Calculations on ZnSc3N [Pm-3m] with DFT-r2SCAN yield a shear modulus of 92 GPa and a Young's modulus of 217 GPa.
Calculations on BaCoAs [P63/mmc] with DFT-PBE yield an energy of formation of -0.51 eV/atom.
With DFT-r2SCAN, we obtain for LiGd2Os [Fm-3m] a density of 10.01 g/cm³, an energy above competing phases of 4 meV/atom, a cohesive energy of 4.58 eV/atom and a states at Fermi level of 0.48 per eV per atom.
Calculations on Al2Tl3F9 [P-3m1] with DFT-HSE06 yield a calculated least direct gap of 4.89 eV.
With DFT-HSE06, we obtain for Pb2Cl3F [Cc] a net moment of 0.00 μB/atom.
With r²SCAN with independent particles and HSE06's gap, at 589 nm, we obtain for LiAlSeBr2 [C2221] (gap: HSE06, wavelength: 589, thickness: 500) a refractive index at 589 nm, if that lies below the direct gap of 1.91 and a birefringence at 589 nm, if that lies below the direct gap of 0.007.
Calculations on Pb3CeLi2 [P-3m1] with DFT-PBE yield an energy of formation of -0.34 eV/atom.
With DFT-r2SCAN, we obtain for CsBaCuC4 [R3m] a volume of 26.4 Å³/atom.